According to r2SCAN+rVV10, the reaction La-O + HF → La-F + H-O of one molecule with one La-O bond in La2Si2O7 (amorphous) (at one 2.46 Å bond picked as typical, with the attacked La bonded to 6 O, and the leaving O to 1 Si and 2 La at angles of 120° and 132° to the bond, in the product) (remark: a learned potential made the glass; other bonds change too; the molecule falls apart with no barrier) has a distance from the attacked La to the leaving O of 3.00 Å, a distance from the attacked La to the molecule's F of 2.51 Å, a distance from the molecule's F to the transferred H of 1.30 Å and a distance from the leaving O to the transferred H of 1.03 Å. At the ωB97M-V//ωB97X-D3(BJ) level, gaseous BMe(OEt)⁻ (anion of: ethoxo(methyl)boron) shows a ground-state spin multiplicity of 1. At the vdW-DF2 level, HCOOH on a TiN(111) slab whose next N layer is fully exchanged for O (coverage 1.08 per nm², intact) (remark: an idealized termination; at best metastable, as a reacted form is lower in r2SCAN+rVV10; a bond of the surface opens) shows a shortest bond from adsorbate O to surface Ti of 2.06 Å. According to HSE06-D3(BJ)//r2SCAN+rVV10, the etch step (*Si)2(*SiH)SiF + H2O2(g) → (*Si)2SiF(OH) + *SiH(OH) (H2O2 breaking the Si-Si dimer bond) on H-terminated Si(100)-(2×1), one H per dimer atom (1.18 nm² cell) (remark: not checked against measurements; other bonds change too) has a reaction energy (from the separated reactants to the product) of -5.11 eV. According to LAK on r2SCAN geometries, a Zn atom (neighbours O at 1.99, 1.99 and 2.02 Å; H at 1.73 Å; nearest metal Ga at 3.08 Å; 1.73 Å from the defect) at interstitial H (charge -1; as H on metal; nearest metals Zn at 1.7 Å, Ga at 1.8 Å, Ga at 3.0 Å, Zn at 3.3 Å and Ga at 3.3 Å) in amorphous InGaZnO4 (cooled at 3 K/ps) (remark: such values missed their lab check; a learned potential made the glass; usually not the lowest form at this charge; includes a lasting rearrangement of the glass) has a quadrupole coupling C_Q of ⁶⁷Zn of -6.2 MHz and a field-gradient asymmetry η of 0.66. According to r2SCAN+rVV10, initially bare amorphous Al2O3, after adsorbing 14.4 HCl per nm² (1.11 nm² cell) (remark: a rebuilt layer, which a real surface needn't reach; one patch of a glass that a learned potential made) has a mean Bader charge before the modification (lifted surface O bonded to 1 H of the added atoms) of -1.72 e, a mean Bader charge after the modification (lifted surface O bonded to 1 H of the added atoms) of -1.54 e, a mean length of the intact back bonds to Al before the modification (lifted surface O bonded to 1 H of the added atoms) of 1.754 Å and a mean length of the intact back bonds to Al after the modification (lifted surface O bonded to 1 H of the added atoms) of 1.824 Å. According to PBE0-D3(BJ), the gas-phase reaction PEt3 + NH3 → PEt2(NH2) + C2H6 has a magnitude of the transition state's imaginary frequency of 466 cm-1, a N-H distance in the transition state (breaking bond) of 1.069 Å, a P-C distance in the transition state (breaking bond) of 2.473 Å, a C-H distance in the transition state (forming bond) of 1.806 Å and a P-N distance in the transition state (forming bond) of 1.886 Å. According to PBE0-D3(BJ)//ωB97X-D3(BJ), the gas-phase dissociative ionization e⁻ + WPhCl5 → WCl5 + Ph⁺ + 2 e⁻ (remark: not checked against measurements) has a thermochemical threshold energy at 0 K of 9.70 eV. According to HSE06+rVV10 on r2SCAN+rVV10 geometries, an Al adatom on monolayer 1H-MoS2 (free-standing, one S vacancy in the upper face) under 2% biaxial tension (remark: the same calculation in r2SCAN+rVV10 missed its lab check) has a binding energy (at its deepest site, against the free atom, positive if bound) of 3.51 eV, an energy relative to the free atom (at the transition state for passing through) of -0.57 eV, an energy relative to an adatom on the pristine sheet (at its deepest site) of -1.48 eV and an energy relative to an adatom on the pristine sheet (at the transition state for passing through) of 1.46 eV. At the harmonic transition-state theory on RPBE//rev-vdW-DF2 level, the reaction Mo(N(CH3)2)* → Mo* + N(CH3)2* on Mo(110) precovered with 10.7 O per nm² (1.12 nm² cell) (remark: the layer rearranges into a higher form than its reference, and a lower one may exist; the layer has a lower arrangement that the search missed; the barrier may be too high, as the path starts above the reactants' lowest state) shows a log10 of the forward rate constant in s⁻¹ (200 °C) of -5.6, a log10 of the forward rate constant in s⁻¹ (300 °C) of -2.3 and a log10 of the forward rate constant in s⁻¹ (400 °C) of 0.0. According to HSE06 (relaxed in HSE06), hydrogen interstitial defect in amorphous In-Ga-Zn oxide of metal composition In:Ga:Zn = 2:1:1 (171-atom sample no. 6) (remark: a learned potential made the glass; not checked against measurements; the RPA puts such levels lower in energy) has a transition level below conduction band (+1/-1, between each charge's most stable site, counting only the hydride at -1) of -1.08 eV and a transition level below conduction band (+1/-1, between each charge's most stable site) of -0.95 eV. According to ωB97M-V/SMD//B3LYP-D4, the second intermediate in the aqueous cleavage of the Ga-O bond of Ga(OH)2(H2O)-OIn(OH)2(H2O) (a cluster model of an oxide of In, Ga, Zn or Sn, such as IGZO or ITO) by HF2⁻ (3 further explicit waters, etchant at 1 mol/L, a path on which the metal first binds the new group; at this point: with the bond whole and a new group other than water on the metal) has a Ga-O Wiberg bond order (bond to the leaving group) of 0.47, an intrinsic atomic orbital charge on the central Ga of 1.34 e and an intrinsic atomic orbital charge on the leaving O of -0.86 e. According to transition-state theory on optB88-vdW//r2SCAN+rVV10, tetrakis(tert-butoxo)hafnium adsorbed on a full inhibitor layer of trimethoxy(propyl)silane (bound by Si(nPr)(OMe)3 + H* → SiC5H13O2* + CH4O; 2.8 per nm²) on amorphous SiO2 with 4.1 OH per nm² (1.45 nm² cell) (remark: not checked against measurements; one patch of a glass that a learned potential made; the slab has a lower form; with estimated vibrations) has a log10 of the rate constant of molecular desorption in s⁻¹ (150 °C) of 7.2, a log10 of the rate constant of molecular desorption in s⁻¹ (250 °C) of 9.8 and a log10 of the rate constant of molecular desorption in s⁻¹ (350 °C) of 11.6. According to r2SCAN+rVV10, one Cu atom on free-standing monolayer 1H-MoSe2 with one Se vacancy in the upper face (at the transition state for passing through) has a height above the sheet's mid-plane of -0.08 Å, a Bader charge of Cu of 0.08 e, a Hirshfeld moment of Cu of 0.07 μB, a net spin moment of 1 μB, a shortest Cu-Mo distance of 2.27 Å and a shortest Cu-Se distance of 2.37 Å. According to HSE06//r2SCAN+rVV10, restructured a-HfO2 with F after adsorption of 1.7 HF molecules per nm² (1.20 nm² cell) (remark: a rebuilt layer, which a real surface needn't reach; one patch of a glass that a learned potential made) has a shift of the vacuum level from the unmodified surface (against the potential deep in the slab) of -0.77 eV. According to PBE0-D3(BJ)//ωB97X-D3(BJ), gaseous Hf(NCO)⁺ (singlet, cation of: (isocyanato)hafnium) has an electronic energy of the triplet relative to the singlet of 0.23 eV. At the r2SCAN+rVV10 level, the reaction In* + F* + SiH4(g) → InH* + SiH3F(g) at a top In atom (originally bonded to 6 F) on (01-12)-oriented InF3 surface (1.17 nm² cell) (remark: not checked against measurements; a state may be metastable) shows a reaction energy of the ligand's uptake of 0.18 eV. According to LDA on r2SCAN geometries, the (111) intrinsic stacking fault in indium monoantimonide (InSb) [F-43m] (under 2% compressive biaxial strain in the plane) has a step in an electron's potential energy across the fault (going towards the cation face) of -0.015 eV. At the HSE06 on r2SCAN geometries level, an In atom (bonded to 6 O; 3.22 Å from the defect) at an O vacancy holding two H (charge +2; as one H on metal and a hydroxyl; the missing O was bonded to 1 In and 2 Ga; nearest metals Ga at 1.6 Å, In at 2.1 Å, Ga at 2.7 Å, Ga at 3.0 Å and In at 3.2 Å) in amorphous In-Ga oxide (In:Ga = 1:1) (remark: such values missed their lab check, which had only other elements; a learned potential made the glass) shows a quadrupole coupling C_Q of ¹¹⁵In of 184 MHz. At the DD-PBE0 on r2SCAN geometries level, Li_i in amorphous AlN (Fermi level at mid-gap) (remark: not checked against measurements; a learned potential made the glass) shows a most stable charge state of 1 e. According to ωB97M-V without VV10//ωB97X-D3(BJ), gaseous n-C3F7OCH3 (name: heptafluoropropyl methyl ether) has a dipole moment of 2.87 D and a mean static electronic polarizability of 9.16 Å³. At the r2SCAN+rVV10 level, the etch step *AuCl + *Cl → AuCl2(g) (the Au is an adatom, and takes Cl from the terrace) on Au(111) bearing 0.9 terrace Cl per nm² (1.16 nm² cell) (remark: the saddle may be that of another motion) shows a zero-point correction to the activation barrier of -0.01 eV. According to rev-vdW-DF2, Ba on Mo's site in free-standing monolayer 2H-MoS2 (remark: a further charge may be stable) has a most stable charge with Fermi level in mid gap of 0.00 e. According to LAK on r2SCAN geometries, an In atom (bonded to 6 O; 3.36 Å from the defect) at interstitial H (charge -1; as H on metal; nearest metals In at 1.9 Å, In at 2.0 Å, Ga at 2.8 Å, Ga at 3.2 Å and In at 3.4 Å) in amorphous In-Ga oxide (In:Ga = 3:1) (remark: such values missed their lab check, which had only other elements; a learned potential made the glass; usually not the lowest form at this charge) has a quadrupole coupling C_Q of ¹¹⁵In of 157 MHz. At the r2SCAN level, a P–C defect pair (P_Si–C_Si) in β-trisilicon tetranitride (charge -3) (remark: such values missed their lab check) shows an initial-state N 1s binding-energy shift from the perfect crystal (one atom 3.6 Å from the defect's centre) of -1.35 eV, an initial-state Si 2p binding-energy shift from the perfect crystal (one atom 3.8 Å from the defect's centre) of -2.26 eV, an initial-state Si 2p binding-energy shift from the perfect crystal (one atom 3.9 Å from the defect's centre) of -2.19 eV, an initial-state N 1s binding-energy shift from the perfect crystal (one atom 4.0 Å from the defect's centre) of -3.51 eV, an initial-state Si 2p binding-energy shift from the perfect crystal (one atom 4.8 Å from the defect's centre) of -2.00 eV and an initial-state Si 2p binding-energy shift from the perfect crystal (one atom 5.0 Å from the defect's centre) of -2.07 eV. At the PBEsol level, La- and Nb-codoped o-ZrO2 (Pca2₁), La at 6.25% and Nb at 6.25% of the cation sublattice ((001) film at 0% biaxial strain, one quasi-random Zr28La2Nb2O64 cell, single domain, axis 1 the long one and 3 along the polarization as counted from fluorite) (remark: not checked against measurements) shows an elastic constant C11 of 328 GPa, an elastic constant C22 of 362 GPa, an elastic constant C33 of 346 GPa, an elastic constant C23 of 126 GPa, an elastic constant C13 of 105 GPa and an elastic constant C12 of 134 GPa. According to optB88-vdW//r2SCAN+rVV10, the reaction Ru(cymene)(chd) → C16H21Ru* + H* (by C-H scission; Ru(cymene)(chd) = (1,3-cyclohexadiene)(p-cymene)ruthenium) on pristine Ru(0001) (1.01 nm² cell) (remark: not checked against measurements) has a reaction energy (from the separated reactants to the adsorbed products) of -2.75 eV. According to ωB97M-V/C-PCM//B3LYP-D4, the aqueous cleavage of the Si-O bond of Si(CH3)3-OSi(CH3)3 by OH⁻ (3 further explicit waters, etchant at 1 mol/L, associative path) (remark: this method missed its lab check) has a Gibbs energy of the reactant complex relative to the separated reactants (25 °C) of 38.1 kJ/mol, a Gibbs energy of the first transition state relative to the separated reactants (Si-O forms, 25 °C) of 87.4 kJ/mol, a Gibbs energy of the intermediate relative to the separated reactants (adduct, 25 °C) of 79.8 kJ/mol, a Gibbs energy of the second transition state relative to the separated reactants (Si-O breaks, 25 °C) of 91.2 kJ/mol and a Gibbs energy of the product complex relative to the separated reactants (25 °C) of 22.7 kJ/mol. At the PBEsol ΔSCF on r2SCAN+rVV10 geometries level, a Cl atom (bonded to 3 W of the surface; one of 2 alike) of reacted TiCl4 (split into Cl2Ti (on W) and 2 × Cl (on W)) on bare W(110) (coverage 0.88 per nm²) (remark: not checked against measurements; other products may be lower) shows a core-level Cl 2p3/2 binding-energy shift (relative to Cl bonded to Ti in gaseous TiCl4, after adding the adsorbate-free surface's work function) of -1.45 eV. According to ωB97M-V//ωB97X-D3(BJ), the unimolecular decomposition Fe(CO)3⁻ → CO + Fe(CO)2⁻ in vacuum (remark: not checked against measurements; unsure, as CCSD(T) disagrees; a ground state's spin is unsure; spin-contaminated) has a dissociation energy at 0 K of 1.62 eV. According to ωB97M(2)//PBE0-D3(BJ), the gas-phase reaction CoCl(CO)4 → Co(CO)4 + Cl (remark: a ground state's spin is unsure) has a bond dissociation enthalpy at 298 K of 251.8 kJ/mol. At the r2SCAN level, interstitial Cu in low-density vitreous SiO2 (charge 0, mean over cells' lowest sites) (remark: the glass is a bond-switching model) shows a Bader charge of Cu of 0.42 e and a net spin moment of 1 μB.